Calculated properties

Compound; Case; Functional; Remark; Shortest Mo-Mo distance in the cluster [Å]; min. distance to a surface oxygen atom [Å]; Bader net charge on the supported cluster (positive = electron-deficient) [e]; Σm_Hirshfeld over the cluster atoms (spin only) [μB]; Cluster adhesion energy referenced to the unrelaxed gas-phase cluster in its supported shape (positive means bound) [eV]
a 4-atom Mo cluster on bare monoclinic WO3(001); lowest flat-lying form; r²SCAN+rVV10; an atom lies within the surface; 2.39; 1.96; 4.34; 0.1; 10.53